Formula; Method; Remark; Distance to the nearest Ir atom (at its lowest site) [Å]; Height above the clean surface's outermost atom (at its lowest site) [Å]; Bader charge (at its lowest site) [e]; Magnitude of its Hirshfeld spin moment (at its lowest site) [μB]
single W adatom on one layer of pseudomorphic Ir on Cu(111); r²SCAN+rVV10; "the adatom is metastable, as it's lower once it enters or rearranges the surface; the adatom is partly embedded, or the surface buckles under it; the added element's arrangement is assumed"; 2.35; 1.84; 0.96; 0.00
a single Ti adatom on Ir(110); PBEsol; -; 2.44; 1.24; 1.30; 0.00